Calculated properties

[optB88-vdW//rev-vdW-DF2] the reaction CH2CHCC* + O* → CHCHCC* + OH* on Rh(100) (remark: the same calculation in rev-vdW-DF2 missed its lab check): activation barrier from the separately adsorbed reactants = 1.33 eV